Computed values

B2GP-PLYP-D3(BJ)//ωB97X-D3(BJ) run on the gas-phase dissociative electron attachment e⁻ + AsO2Br → AsO2 + Br⁻ (remark: not checked against measurements) finished: thermochemical threshold energy at 0 K = -1.16 eV
r2SCAN+rVV10 run on amorphous TiO2 film surface with an areal OH density of 4.1/nm², reaction O-H* + Ru(EtCp)2 → O-Ru(EtCp)* + EtCpH (Ru(EtCp)2 = bis(ethylcyclopentadienyl)ruthenium) at a full inhibitor layer of butanethiol (bound by BuSH + OH* → C4H9S* + H2O; 2.7 per nm²), less one molecule per cell,, 1.46 nm² cell (remark: not checked against measurements; one patch of a glass that a learned potential made) finished: transition-state energy (relative to the separated reactants) = 1.30 eV, activation barrier (from the adsorbed state) = 2.14 eV, shift of the transition-state energy by the inhibitor (inhibited less uninhibited surface, each at its best site) = 0.90 eV, reaction energy (from the separated reactants to the adsorbed products) = -0.29 eV, reaction energy (from the separated reactants to the separated products) = 1.20 eV
transition-state theory on RPBE//r2SCAN+rVV10 run on otherwise H-covered Si(001)-2×1, reaction SiH2CH3* + H* → SiH2* + CH4(g) (elimination from an adsorbed fragment; the group's CH3 leaves with the other site's H) at neighbouring atoms of two dimers in one row (Ge-SiH2CH3 and Ge-H), 2.36 nm² cell (remark: not checked against measurements) finished: log10 of the rate constant of crossing the barrier in s⁻¹ (400 °C) = -6.3, log10 of the rate constant of crossing the barrier in s⁻¹ (600 °C) = -1.9, log10 of the rate constant of crossing the barrier in s⁻¹ (800 °C) = 0.8, log10 of the rate constant of crossing the barrier in s⁻¹ (1000 °C) = 2.7
HSE06 on r2SCAN geometries (VASP) run on Si (Fd-3m), substitutional Sb solute on the Si site at a coherent (111) twin boundary, charge +1 (remark: not checked against measurements) finished: segregation energy (on the site nearest the fault plane, negative if bound) = -0.041 eV
HISS run on N dopant at the O site of amorphous In-Zn-O with cation ratio In:Zn = 5:1, at an O site originally bonded to In at 2.06 Å, In at 2.13 Å, In at 2.24 Å, Fermi level at the conduction band minimum, against ½N2 and ½O2 (remark: a learned potential made the glass; not checked against measurements, and a related check on crystals missed; a single hole may be bound too weakly; one site in one model) finished: formation energy (charge 0) = 4.48 eV
transition-state theory on CCSD(T)//PBE0-D3(BJ) run on gas-phase reaction TiH(OEt)3 → Ti(OEt)2 + EtOH (remark: not checked against measurements; the saddle lies below the separated products; the products need a change of spin) finished: log10 of the high-pressure rate constant in s⁻¹ (200 °C) = -12.5, log10 of the high-pressure rate constant in s⁻¹ (300 °C) = -7.8, log10 of the high-pressure rate constant in s⁻¹ (400 °C) = -4.6
PBEsol ΔSCF on r2SCAN+rVV10 geometries run on clean Rh(111), N atom (bonded to 2 C and Si, and to Rh of the surface; one of 2 alike) of intact adsorbed SiH(NMe2)3, coverage 1.01 per nm² (remark: its lab check passed, but had no case like this; partly dissociated, with a bond stretched by over 18%; at best metastable, as a reacted form is lower) finished: core-level N 1s binding energy (from the Fermi level, calibrated to one measured line) = 398.38 eV
RPBE on rescaled r2SCAN geometries run on ZrN (Fm-3m), neutral V_Zr, removed Zr referred to the pure element (remark: not checked against measurements) finished: formation energy = 2.30 eV
ωB97X-D3(BJ) run on the transition state of the gas-phase silylation WH2Cp2 + SiH4 → WH2(SiH3)Cp + CpH, singlet path, step 2 of 2 finished: magnitude of the imaginary frequency = 660 cm-1, W-H distance (additional bond between the two reactants) = 1.74 Å, W-H Mayer bond order (additional bond between the two reactants) = 0.54, H-Si distance (additional bond between the two reactants) = 2.21 Å, H-Si Mayer bond order (additional bond between the two reactants) = 0.13, total Hirshfeld charge on the first reactant's atoms = 0.17 e
DLPNO-CCSD(T)/CBS//B3LYP-D4 plus ωB97M-V/SMD solvation run on H3O⁺-promoted acid hydrolysis of the Si-F bond of the halogen-etched Si model cluster Si(SiH3)3-F in water, no further explicit waters, etchant at 1 mol/L, direct path with no adduct (remark: this method missed its lab check; with so few waters the separated reactants lie too high, so the etchant seems too reactive) finished: Gibbs energy of the reactant complex relative to the separated reactants (25 °C) = 22.7 kJ/mol, Gibbs energy of the transition state relative to the separated reactants (Si-O forms, Si-F breaks and H transfer, 25 °C) = 194.3 kJ/mol, Gibbs energy of the product complex relative to the separated reactants (25 °C) = 70.9 kJ/mol
r2SCAN-D4/SMD//B3LYP-D4 with no outer waters and a literature proton hydration energy run on reaction [CeF2(H2O)6]⁺ ⇌ [CeF2(OH)(H2O)2] + 3 H2O + H⁺ in aqueous solution (remark: the same calculation in ωB97M-V/SMD missed its lab check; the method's mean absolute error on like measurements is 4.0 log units; Ce's f orbital was held fixed, which can move it by several kJ/mol) finished: pKa at 25 °C = 11.8
rev-vdW-DF2 run on WOF3 adsorbed on the W(110) surface (remark: this method missed its lab check) finished: adsorption energy (negative if bound) = -4.59 eV, formation energy (against W(s), HF(g), H2O(g) and H2(g)) = -4.51 eV
ωB97M-V//ωB97X-D3(BJ) run on gaseous SiMe2(tBu), name: (tert-butyl)dimethylsilicon finished: change in the cation's energy on relaxing from the neutral's geometry = -1.01 eV, change in the anion's energy on relaxing from the neutral's geometry = -0.57 eV
DFT (r2SCAN) run on amorphous mixed oxide of indium, gallium and zinc in the atomic proportions 4:2:3, In atom (bonded to 5 O; 1.92 Å from the defect) at an O vacancy (charge 0; the missing O was bonded to 2 In and 1 Ga; nearest metals Ga at 1.6 Å, In at 1.8 Å, In at 1.9 Å, In at 3.1 Å and Ga at 3.3 Å) (remark: not checked against measurements; a learned potential made the glass; with the core hole its sign may differ) finished: initial-state In 1s binding-energy shift (relative to its element's mean in the defect-free film) = 0.55 eV, initial-state In 1s binding-energy shift (relative to the same atom without the defect) = 0.33 eV
hybrid DFT (HSE06) run on zincite (ZnO), Si_Zn, in its lowest form at each charge (remark: not checked against measurements) finished: change in formation energy at a hydrostatic volume change of -1.5% (charge +2, Fermi level at the valence band top) = 16 meV, change in formation energy at a hydrostatic volume change of +1.5% (charge +2, Fermi level at the valence band top) = -21 meV, change in formation energy at -2% biaxial strain in the (001) plane (charge +2, Fermi level at the valence band top) = 74 meV, change in formation energy at +2% biaxial strain in the (001) plane (charge +2, Fermi level at the valence band top) = -92 meV, change in formation energy at -1% strain under uniaxial stress along [100] (charge +2, Fermi level at the valence band top) = 46 meV, change in formation energy at +1% strain under uniaxial stress along [100] (charge +2, Fermi level at the valence band top) = 21 meV
r2SCAN molecular dynamics run on (101) face of low-cristobalite SiO2 carrying 4.9 F atoms per nm², recoil ejection of O from the surface, kick along the outward normal to the O atom, which has 2 O-Si bonds to the surface and lies 1.42 Å below the highest atom, 1.63 nm² cell at 0 K, one trajectory after a recoil of 11.92 eV finished: kinetic energy of the O along the normal (at 92.49 fs) = 0.19 eV, kinetic energy of the O along the normal (at 128.42 fs) = 0.17 eV